According to HSE06 on r2SCAN geometries, a Ga atom (bonded to 4 O at 1.82 to 2.05 Å) in amorphous InGaZnO4 (defect-free, quenched sample 2) (remark: such values missed their lab check; a learned potential made the glass) has a quadrupole coupling C_Q of ⁷¹Ga of 29.3 MHz.